First-principles data

PBEsol run on ordered AlSb0.5As0.5 (space group P-6m2), 1 + 1 superlattice finished: mean density of states in a window of roughly ±0.4 eV centred on E_F = 0.360 states/eV per atom, highest Gamma-point phonon wavenumber of the calculated cell = 334.1 cm⁻¹, Hill shear modulus = 30.40 GPa, E_Hill = 80.42 GPa, Poisson's ratio (Voigt–Reuss–Hill average) = 0.323, polycrystalline longitudinal sound velocity = 4.816 km s⁻¹